First-principles data

HSE gives the V_Se[0] defect (site 4 of 4) in ordered Sn0.2Ge0.8S0.2Se0.8 (Cm) (30-atom host supercell) a computed largest E_g near the Fermi energy of 0.483 eV and a computed energy gap between occupied and unoccupied states of 0.483 eV.